First-principles data

Crystal & Space group & Case & Functional & Remark & Result \\
\hline
WHfO4 & No. 109 & - & r²SCAN+rVV10 & - & volume 11.8 Å³/atom \\
In3Ga2P5 & C2 & (100) surface, 4.5 Å film & DFT-LDA & - & electron affinity 4.54 eV \\
AlV4C2 & No. 63 & B_C defect, 1 in 12 & r²SCAN+SOC & doubtful: it includes the strain energy of another functional's geometry & substitution energy 0.66 eV \\
SnSrS2(100) surface & No. 11 & 12.6 Å film & DFT-LDA & - & electron affinity 3.70 eV \\
YScIn2N4 & I-4m2 & (100) surface, 11.8 Å film & vdW-DF3-opt1 & doubtful: it includes the strain energy of another functional's geometry & surface energy 1.11 J/m2 \\
Pt4BaB4 & No. 87 & - & GGA-PBEsol & without LO-TO splitting & highest zone-center phonon frequency 645 cm-1 \\
TaRh3 & R-3m & (0001) surface, 11.0 Å film & GGA-PBEsol & - & surface energy 2.68 J/m2 \\
SiP & - & v_Si[0] defect in a sheet, 64-atom cell & r²SCAN & - & work function 5.79 eV \\
corundum-type In2O3(0001) surface & - & 4.9 Å film & SevenNet-l3i5 (machine-learned potential) & - & surface energy 1.04 J/m2 \\
AlRu2Si & No. 123 & - & GGA-PBEsol & - & density of states within about 0.2 eV of the Fermi level 0.442 states/eV per atom; mean Fermi velocity 5.520 10⁵ m/s; shear modulus (Hill average) 128.9 GPa; Young's modulus (Hill average) 329.7 GPa; elastic constant C11 453.2 GPa; elastic constant C12 154.8 GPa \\
GaNb2C MAX phase & - & Ge_Ga defect, 1 in 8 & r²SCAN & - & density of states within about 0.4 eV of the Fermi level 0.400 states/eV per atom \\
WTa5 & No. 123 & - & r²SCAN & - & volume 17.6 Å³/atom \\
PdRu5Zr6 & No. 71 & - & r²SCAN & - & volume 17.5 Å³/atom \\
Ru2Lu3Ge3 & No. 63 & - & r²SCAN & - & volume 18.9 Å³/atom \\
TiWB2 & Amm2 & neutral Ti-on-W antisite, 28-atom cell, from the pure elements & GGA-PBEsol & - & formation energy -0.64 eV \\
Rb2K2BeAs2 & - & (11-20) film, about 8 Å thick (on the ordered crystal's own axes) & GGA-PBEsol & - & ionization energy 2.72 eV \\
Al2NbZr3C2 & No. 156 & - & GGA-PBEsol & - & density of states within about 0.4 eV of the Fermi level 0.408 states/eV per atom \\
SrTiO3 & Imma & N substituting for O (5-fold site), 16.7% N & HSE & - & computed gap between filled and empty levels 0.320 eV; net spin moment of the cell 1 μB; largest spin moment on one atom 0.550 μB \\
Ni2PdPt & - & (11-20) thin film, about 8 Å thick & GGA-PBEsol & - & work function 4.94 eV \\
Sn5GaMg4(110) surface & No. 123 & 7.1 Å film & DFT-LDA & doubtful: it includes the strain energy of another functional's geometry & surface energy 0.59 J/m2 \\
SnSc4C2Se(11-20) surface & No. 187 & 8.5 Å film & r²SCAN & - & ionization energy 3.70 eV \\
Mo2TlPrO8 & No. 126 & W_Mo defect, 1 in 4 & LDA+U+SOC & doubtful: the cells may be in different spin or electronic states, so their differences needn't come from the stated change & net spin moment of the cell 3.865 μB; largest orbital moment on one atom, in size 2.050 μB \\
SnZn3Ti12 & No. 229 & - & MACE-MPA-0 (machine-learned potential) & - & volume 16.7 Å³/atom \\
Pb2MgS2Se & No. 156 & Cl_Se defect, 1 in 4 & HSE & doubtful & net spin moment of the cell 0.250 μB; largest spin moment on one atom 0.012 μB \\
KGeH3 & No. 11 & In_Ge defect, 1 in 6 & r²SCAN & doubtful & computed widest gap near the Fermi level 1.129 eV \\
Pd3RhCa2Ge4 & No. 115 & Rh_i[0] defect, 40-atom cell & r²SCAN & - & largest shift of a host atom 0.405 Å \\
IrZrAs(100) surface & No. 44 & 6.2 Å film & mBEEF & - & work function 4.33 eV \\
Sr3Cu4Al2 & C2/m & - & r²SCAN & - & formation energy -0.20 eV/atom \\
MoSi2-type AlAu2 & - & As_Al defect, 1 in 9 & vdW-DF3-opt1 & - & density of states within about 0.4 eV of the Fermi level 0.261 states/eV per atom \\
La2CSe & R-3m & - & r²SCAN & - & elastic constant C44 55.26 GPa; Poisson's ratio (Hill average) 0.265; longitudinal speed of sound in a polycrystal 4.840 km/s; transverse speed of sound in a polycrystal 2.737 km/s; elastic Debye temperature 310.4 K \\
SnRuCe(001) surface & No. 12 & 4.8 Å film & r²SCAN & - & mean distance to the nearest neighbour 2.317 Å; distance between the film's outermost nuclei 2.684 Å; shortest distance between two atoms 2.149 Å \\
PdPt2La3Mg3(10-10) surface & No. 189 & 19.8 Å film & GGA-PBEsol & - & work function 2.78 eV \\